- aqueous Y-O scission with the HF/H$_{3}$O⁺ pair as the etchant (YCl$_{2}$(H$_{2}$O)-OY(OH)$_{2}$(H$_{2}$O) cluster for Y$_{2}$O$_{3}$), 3 further explicit waters, etchant at 1 mol/L, its parts already together, a path on which the metal first binds the new group: PBE0-D3(BJ)/SMD//B3LYP-D4 (remark: this method missed its lab check; the change with temperature is unreliable; the metal has fewer neighbors than in many solids, so may react far more easily than its film; the metal may hold too few waters; ωB97M-V's barriers on metals are below measured ones; forms with a further bridge, which can be much lower, were left out) log10 k (Eyring, per bond, k in s⁻¹, 80 °C, 1 M preassociated etchant) 7.6
- ZrB2 (space group P6/mmm), Pt migration by the vacancy mechanism, on Zr's site, paired with a vacancy of Zr: optB86b-vdW on r²SCAN geometries (remark: the same calculation in r2SCAN missed its lab check; may not be converged with the cell's size; an upper bound) Q at fixed vacancy concentration 4.00 eV
- ZB InP, vanadium on the indium site, in the growth that favours it most, with chemical potentials relative to the elements of -1.68 eV for V and -0.52 eV for In: r²SCAN+rVV10 with HSE06 band edges (remark: not checked against measurements) charge-state +1 formation energy (E$_{F}$ at the VB maximum) 1.42 eV, charge-state 0 formation energy (E$_{F}$ at the VB maximum) 1.49 eV, charge-state -1 formation energy (E$_{F}$ at the VB maximum) 3.09 eV, formation energy ΔE$_{f}$ with the Fermi level at the center of the bandgap 1.49 eV
- isolated slab with 8 metal-atom layers built from bulk ferroelectric Pca21 HfO$_{2}$ in the (011) orientation, polar axis c, with 1 × (3 O replaced by 2 N) on each face per 37 Å² cell: r²SCAN+rVV10 (remark: not checked against measurements; includes the effect of the field from its faces' net charge) excess stress per surface in the direction of the 5.22 Å cell edge (positive values tensile) -0.36 N/m, absolute in-plane excess shear stress per surface parallel to the 5.22 Å cell edge 0.28 N/m
- Si-I, (Mn$_{i}$ + Ga$_{Si}$) complex, charge +1, spin 5/2, about C3v symmetry, nucleus: Si with 4 Si at 2.34 to 2.42 Å and 1 Mn at 2.52 Å, 2.52 Å from the atom with the most spin, mean of 3 alike: PBEsol on HSE06 geometries ∫(ρ↑ − ρ↓) dV over the atom's Voronoi cell 0.087 electrons
- Ru solute at the Σ13(510)[001] symmetric tilt grain boundary of fcc Cu, substituting for Cu, 1.02 solute atoms per nm²: PBEsol + Landauer transport (remark: the same calculation in r2SCAN missed its lab check on pure metals' clean boundaries; what a magnetic solute adds depends strongly on the functional; the functionals differ on the solute's moment; may not be converged; its magnetic state is unsure) spin-resolved specific resistance (spin up) 0.523 fΩ m², spin-down specific resistance 0.523 fΩ m²
- α-cristobalite SiO$_{2}$(101) surface with 4.9 single silanols/nm², etch step (*CH2)(*O)2SiF + H(g) → (*CH2)(*O)SiHF + *O• (H• breaking the Si-O back bond, from the Si side; CH2 in place of one of the site's O neighbours), 1.63 nm² cell: transition-state theory on HSE06-D3(BJ)//r²SCAN+rVV10 with a ωB97M-V cluster correction (remark: r2SCAN+rVV10 missed its lab check on barriers; a lower path may exist; semilocal DFT tends to lower or remove radicals' barriers; the saddle may be that of another motion) log10 of the forward rate per vacant site (s⁻¹) from the gas at a reactant partial pressure of 1 Torr and 25 °C -33.3, log10 of the forward rate per vacant site (s⁻¹) from the gas at a reactant partial pressure of 1 Torr and 250 °C -16.9, log10 of the forward rate per vacant site (s⁻¹) from the gas at a reactant partial pressure of 1 Torr and 600 °C -8.2
- MgO (space group Fm-3m), B on Mg's site next to Sc on Mg's site, charge +1, spin 1/2, about Cs symmetry, nucleus: O with 6 Mg at 2.09 to 2.12 Å, 2.99 Å from the atom with the most spin: DD-PBE0 on HSE06 geometries ¹⁷O hyperfine coupling (A$_{xx}$ + A$_{yy}$ + A$_{zz}$)/3 -5.72 MHz, electron–nuclear dipolar coupling constant T for ¹⁷O (A∥ = A$_{iso}$ + 2T) -0.35 MHz, ¹⁷O C$_{Q}$ 0.47 MHz, ∫(ρ↑ − ρ↓) dV over the atom's Voronoi cell 0.002 electrons
- beta-Ga$_{2}$O$_{3}$ (space group C2/m), (Li$_{Ga}$ + F$_{O}$) complex, charge -1, on the O site with 3 Ga at 1.84 to 1.94 Å and the Ga site with 4 O at 1.84 to 1.87 Å, atom: F with 1 Li at 1.98 Å, 2 Ga at 2.01 Å and 1 O at 2.56 Å, part of the defect: PBEsol ΔSCF on r²SCAN geometries (remark: such values missed their lab check, which had only other elements) ΔE$_{B}$(F 1s) relative to F_O (q = +1) -1.31 eV
- ordered ZnSe$_{0.25}$S$_{0.75}$ (space group P$\bar{4}$3m), Mo$_{i}$ defect, an ordered alloy: r²SCAN with HSE06 band edges (remark: a lower state may be missing; such peaks were too low in GaN) PL peak position for radiative hole capture by the +1 charge state 1.27 eV
- gas-phase dissociative electron attachment e⁻ + CoCp(C2Me2)(CO) → Co(C2Me2)(CO)⁻ + Cp, C2Me2: 2-butyne: r²SCAN-D4//ωB97X-D3(BJ) (remark: not checked against measurements; the double hybrid and the other functionals disagree; a ground state's spin is unsure) 0 K thermochemical threshold energy 2.21 eV
- α-Al2O3 (space group R-3c), Au on Al's site, charge -1, spin 1/2, about C1 symmetry, nucleus: O with 3 Al at 1.77 to 1.88 Å and 1 Au at 2.15 Å, 2.15 Å from the atom with the most spin: HSE06 hybrid DFT p-projected spin magnetization within the atom's PAW sphere -0.006 electrons
- inward migration of F at the mixed Si/Ti-terminated (131) surface of C54-TiSi$_{2}$, axes a < b < c, the most weakly bound atom of an adsorbed layer of 5.4 F atoms/nm² (4 per cell), with the others left on the surface, from its most stable site on the surface to that up to 2.15 Å deep: BEEF-vdW on rescaled rev-vdW-DF2 geometries (remark: not checked against measurements; the saddle leads to a state with a displaced host atom) effective barrier for the overall process, ZPE not included 2.65 eV
- wurtzite GaN, (N$_{i}$ + Fe$_{Ga}$) complex, charge 0, spin 2, about Cs symmetry, nucleus: Ga with 4 N at 1.94 to 1.96 Å, 3.16 Å from the atom with the most spin, mean of 2 alike: HSE06 hybrid DFT (remark: the isotropic part lacks core polarization) gallium-69 hyperfine parameter along the principal axis of weakest coupling 7.20 MHz, ⁶⁹Ga principal hyperfine coupling constant (second largest in magnitude) 8.23 MHz, ⁶⁹Ga A-tensor eigenvalue of largest magnitude 10.6 MHz
- C$_{2}$H$_{4}$* on Ir(100), 1.19 nm² cell: rev-vdW-DF2 (remark: a forced packing, past saturation) mean adsorption energy (per adsorbate, negative for favorable adsorption) at a surface density of 7.6 nm⁻² -0.82 eV
- amorphous In-Ga-Zn oxide (In:Ga:Zn = 10:1:1), O atom (bonded to 3 In and 1 Zn; 3.13 Å from the defect) at an O vacancy with one H 3.6 Å away (charge -1; as H on metal; the missing O was bonded to 3 In and 1 Zn; the metals nearest to the vacant site are In at 1.7 Å, In at 2.0 Å, In at 2.3 Å, In at 3.5 Å and In at 3.9 Å): HSE06 on r²SCAN geometries (remark: such values missed their lab check; a learned potential made the glass; it may ionize in a larger cell; metals trap two of the electrons, and in HSE06 such forms are almost never as stable as charge +1; the sign means little, as η is near 1) nuclear quadrupole coupling constant C_Q of ¹⁷O 2.53 MHz